Simulation summary

| Crystal | Symmetry | Method | Remark | Result |
|---|---|---|---|---|
| Ga₅Pt₂Sr | Immm | r2SCAN | - | L* value 84; CIE a* 1; CIELAB b* 4; C* (CIELAB color) 4 |
| RhHfSi | Pnma | r2SCAN | - | free-carrier plasma energy without interband screening 2.96 eV; minimum Drude plasma frequency over polarization directions 2.58 eV; lowest bulk plasmon energy 20.67 eV; solar absorptivity of the opaque material 49 %; VLT (10 nm film) 24 %; spectral width of the hyperbolic regime 0.00 eV |
| ZnCu₃Sr₂ | Fmmm | r2SCAN | - | Sr 4d projected DOS at the Fermi level (states/eV per Sr atom) 0.57; Cu 3d projected DOS at the Fermi level (states/eV per Cu atom) 0.068; Zn 3d projected DOS at the Fermi level (states/eV per Zn atom) 0.006 |
| EuLaGe₂O₇ | C2 | r2SCAN shifted to the HSE06 gap | - | direct absorption onset at α = 1 μm⁻¹ 3.81 eV; calculated onset–gap separation (E_onset − E_gap) 0.06 eV; direct absorption onset at α = 10 μm⁻¹ 3.85 eV; absorption coefficient at 589 nm from direct transitions 0.00 per μm; ideal solar cell efficiency for a 0.5 μm thick absorber with direct absorption only 0.2 % |
| In₃Pd₂IrMg₃ | P6̄2m | r2SCAN | metallic, and in good metals electrons carry most of the heat | Pugh's ratio B/G 2.90; longitudinal wave velocity 4.04 km/s; vt 1.97 km/s; Debye velocity 2.21 km/s; Debye temperature θD 249 K; minimum phonon thermal conductivity 0.63 W/m-K |
| Zn₂CuBa | Cmcm | r2SCAN | - | C11 80.2 GPa; C12 29.7 GPa; C13 43.7 GPa; C22 72.0 GPa; C23 20.6 GPa; C33 80.1 GPa |
| PdCoLaSb₂ | P4/nmm | HSE06 | - | calculated bandgap 0.00 eV |
| ScNiS₂ | P3m1 | r2SCAN | - | V/N 17.2 Å^3/atom |